DFT results

| Formula | Symmetry | Case | measured | Method | Remark | Result |
|---|---|---|---|---|---|---|
| KLaZr2O6 | I-42m | -1.2% biaxial strain in the (001) plane | - | r2SCAN+rVV10 | - | effective mass of electrons 1.38 m_e |
| ordered Ba0.5Sr0.5TiO3 | R3m, #160 | - | Ba0.5Sr0.5TiO3 (alloy, Pm-3m): optical gap 3.96 eV (film) | GGA-PBE | - | computed band gap 2.41 eV |
| NbO6Pb2Ti | Pmm2, #25 | - | - | r2SCAN meta-GGA | - | N(E) within ~0.2 eV of EF 0.253 states/eV per atom |
| AlB3N2P2 | Imm2 | - | - | GFN1-xTB (tight binding) | doubtful: it relaxed to a cell whose proportions differ from the given one's by over 8%; without LO-TO splitting | maximum zone-center phonon frequency (no LO-TO splitting) 1205 cm⁻¹ |
| MgZnHfSnO6 | R3 | -1.2% uniaxial strain along [0001] | - | GGA-PBEsol | - | E(ε) − E(0) 1.105 meV/atom; uniaxial stress σ (positive in tension) -2.368 GPa |
| Ge2Te5V2 | P-3m1, #164 | - | - | GGA-PBE | - | magnetization M 0.46 μB per atom |
| SrMgOS | R3m | at 8 GPa | - | HSE06@PBE | - | computed band gap 3.53 eV |
| TiGeN2O | Cc | +1.5% shear strain between [001] and [100] | - | WC | doubtful | effective mass of electrons 2.15 m_e |
| ordered In0.2Ga0.4Al0.4As | I-4m2, #119 | biaxially strained by +2% in the (001) plane | - | GGA-PBEsol | - | hole conductivity effective mass (directional harmonic mean) 0.087 m_e; E(ε) − E(0) 5.493 meV/atom; mean in-plane stress σ∥ (positive = tensile) 1.879 GPa |
| 10H-CSi | P3m1, #156 | - | CSi (3C, F-43m): smallest direct gap 6.0 eV (298 K) | GGA-PBE | - | computed smallest direct gap 3.116 eV |
| ScBAs2 | Cm | +3% biaxial strain in the (001) plane | - | GGA-PBE | - | computed band gap 0.00 eV |
| SnReSe4 | P2/m | - | - | DFT-LDA | doubtful | magnetization M 0.07 μB per atom |